First-principles data

crystal & space group & theory & remark & E$_f$ [eV atom⁻¹] \\
\hline
Hf2MnRh & P4/mmm & HSE06 & doubtful: it includes the strain energy of another functional's geometry & -0.40 \\
YNi3 & R-3m & WC & doubtful: it includes the strain energy of another functional's geometry & -0.42 \\